formula, symmetry, system, functional, remark, result
rutile (titanium(IV) oxide), -, "substitutional cobalt impurity at the titanium site, spin state with total moment 3 μB for defect charge +2 and 2 μB for defect charge +1", HSE06 hybrid DFT, the same atoms are lower as another defect; one charge is never the lowest (negative U); depends on the cell's size; such values missed their lab check, "effective phonon energy (charge +2, along the +2/+1 configuration coordinate) 22 meV; relaxation energy (charge +1, from the geometry of charge +2) 1.13 eV; Huang Rhys factor (charge +1, from the geometry of charge +2) 39; effective phonon energy (charge +1, along the +2/+1 configuration coordinate) 24 meV"
ordered Hf₀.₅Zr₀.₅O₂, "Pc, monoclinic", "substitutional nitrogen impurity at the oxygen site, O position, neighbour shell 2 Hf + 2 Zr averaging 2.19 Å, spin moment 0 μB at q = +5, 1 μB at q = +4, metastable at q = +5", r2SCAN meta-GGA, it has rearranged away from the named sites; one charge is never the lowest (negative U); an unsure charge correction; one charge would lose its carrier to a band; a lower structure may be missing; such values missed their lab check, "effective phonon energy (charge +5, along the +5/+4 configuration coordinate) 27 meV; relaxation energy (charge +4, from the geometry of charge +5) 1.15 eV; Huang Rhys factor (charge +4, from the geometry of charge +5) 30; effective phonon energy (charge +4, along the +5/+4 configuration coordinate) 33 meV; emission width at 0 K (electron capture at charge +5) 0.55 eV"
monoclinic HfO2, P21/c, "Si on Hf's site next to W on Hf's site, net spin 1 μB at charge +3 and 0 μB at charge +2", DD-r2SCAN, the same atoms are lower as another defect; such values missed their lab check, "effective phonon energy (charge +3, along the +3/+2 configuration coordinate) 27 meV; relaxation energy (charge +2, from the geometry of charge +3) 1.48 eV; Huang Rhys factor (charge +2, from the geometry of charge +3) 43; effective phonon energy (charge +2, along the +3/+2 configuration coordinate) 30 meV; emission width at 0 K (electron capture at charge +3) 0.58 eV"